Compound & Symmetry & measured & Theory & Computed E$_{g}$ [eV] \\
\hline
trigonal InNiTlCl$_{6}$ & P312, #149 & - & r2SCAN+U+rVV10 & 2.96 \\
monoclinic PbO$_{2}$ (lead dioxide) & C2/m, #12 & PbO2 (β, P42/mnm): optical gap 1.7 eV & HSE06 & 0.75 \\